Simulation summary

crystal & symmetry & case & theory & computed band gap [eV] & expt. \\
\hline
ilmenite CdSnO$_3$ & R$\bar{3}$ & -0.75% [11$\bar{2}$0] uniaxial strain & HSE06 & 2.85 & unstrained CdSnO3 (ilmenite, R-3): band gap = 3.07 eV \\